First-principles data

Crystal & Symmetry & Functional & C$_{13}$ [GPa] & C$_{33}$ [GPa] & C$_{44}$ [GPa] & Poisson's ratio (Voigt–Reuss–Hill average) & Longitudinal acoustic velocity (polycrystalline average) [km s⁻¹] & Isotropic aggregate V$_{S}$ [km s⁻¹] \\
\hline
CsKRb$_{2}$Mg$_{4}$Bi$_{4}$ & I4mm, no. 107 & PBEsol & 11.16 & 25.63 & 8.06 & 0.244 & 2.635 & 1.534 \\